Computed values

## bare (111) face of copper, reaction HfCl4 → HfCl3* + Cl* at a full inhibitor layer of CF3C2H4SH (bound by CF3C2H4SH → C3H4SF3* + ½ H2; 6.1 per nm²), 1.48 nm² supercell
optB88-vdW//r2SCAN+rVV10 results
remark: not checked against measurements; a surface atom is drawn up, over an unknown barrier
reaction energy (from the separated reactants to the adsorbed products): 2.34 eV

## TiN (100), bare, reaction Ru(EtCp)2 → C14H17Ru* + H* (by C-H scission, on the surface's metal atoms; Ru(EtCp)2 = bis(ethylcyclopentadienyl)ruthenium) at a full inhibitor layer of benzaldehyde (bound by benzaldehyde → benzaldehyde*; 2.2 per nm²), 1.78 nm² supercell
rev-vdW-DF2//r2SCAN+rVV10 results
remark: not checked against measurements; its electronic state is in doubt; other bonds change too
reaction energy (from the separated reactants to the adsorbed products): 0.80 eV

## amorphous SiO2 with 4.1 OH/nm², reaction RuCpEt(CO)2 → Ru(C5H5)Et(CO)* + CO (RuCpEt(CO)2 = dicarbonyl(cyclopentadienyl)(ethyl)ruthenium) at a full inhibitor layer of bis(dimethylamino)dimethylsilane (bound by SiMe2(NMe2)2 + H* → SiC4H12N* + C2H7N; 2.1 per nm²), less one molecule per cell,, 1.45 nm² supercell
HSE06-D3(BJ)//r2SCAN+rVV10 results
remark: not checked against measurements; a product has no bond to the surface, and might desorb; one patch of a glass that a learned potential made; the reference layer relaxed to a lower form; the slab has a lower form
reaction energy (from the separated reactants to the adsorbed products): 1.35 eV
reaction energy (from the separated reactants to the separated products): 1.82 eV

## amorphous HfO2 with 6.7 OH per nm², reaction CoCp(CO)2 → Co(C5H5)(CO)* + CO (CoCp(CO)2 = dicarbonyl(cyclopentadienyl)cobalt), 1.19 nm² cell
HSE06-D3(BJ)//r2SCAN+rVV10 results
remark: not checked against measurements; one patch of a glass that a learned potential made; other bonds change too
reaction energy (from the separated reactants to the adsorbed products): -0.08 eV
reaction energy (from the separated reactants to the separated products): 0.19 eV
desorption energy of the gaseous product: 0.27 eV